DFT results

Mg₂Ge₃O₈ (space group C2/m) by r2SCAN, harmonic -> r2SCAN frequency of the lowest optical mode at Γ (negative values denote imaginary frequencies) 176 cm⁻¹, highest optical phonon frequency at the Gamma point calculated with r2SCAN without LO/TO splitting 770 cm⁻¹, lowest cell-doubling phonon frequency (r2SCAN, negative if imaginary) 35 cm⁻¹, r2SCAN most negative phonon frequency (0 if no imaginary modes) 0 cm⁻¹, maximum phonon energy ħω_max (r²SCAN) 794 cm⁻¹, r²SCAN mean phonon frequency 427 cm⁻¹
SrMgBiH (space group P4/nmm), element: H by r2SCAN, harmonic -> r2SCAN frequency of the lowest optical mode at Γ (negative values denote imaginary frequencies) 67 cm⁻¹, highest optical phonon frequency at the Gamma point calculated with r2SCAN without LO/TO splitting 786 cm⁻¹, lowest cell-doubling phonon frequency (r2SCAN, negative if imaginary) 34 cm⁻¹, r2SCAN most negative phonon frequency (0 if no imaginary modes) 0 cm⁻¹, maximum phonon energy ħω_max (r²SCAN) 883 cm⁻¹, r²SCAN mean phonon frequency 286 cm⁻¹
HfPo₇O₁₆ (space group C2/c) by r2SCAN, harmonic -> r2SCAN frequency of the lowest optical mode at Γ (negative values denote imaginary frequencies) -44 cm⁻¹, highest optical phonon frequency at the Gamma point calculated with r2SCAN without LO/TO splitting 773 cm⁻¹, lowest cell-doubling phonon frequency (r2SCAN, negative if imaginary) -16 cm⁻¹, r2SCAN most negative phonon frequency (0 if no imaginary modes) -44 cm⁻¹, maximum phonon energy ħω_max (r²SCAN) 774 cm⁻¹
Sc2AsTe (space group P63/mmc) by r2SCAN+rVV10, harmonic -> r2SCAN frequency of the lowest optical mode at Γ (negative values denote imaginary frequencies) 83 cm⁻¹, highest optical phonon frequency at the Gamma point calculated with r2SCAN without LO/TO splitting 267 cm⁻¹, lowest cell-doubling phonon frequency (r2SCAN, negative if imaginary) 45 cm⁻¹, r2SCAN most negative phonon frequency (0 if no imaginary modes) 0 cm⁻¹, maximum phonon energy ħω_max (r²SCAN) 267 cm⁻¹, r²SCAN mean phonon frequency 173 cm⁻¹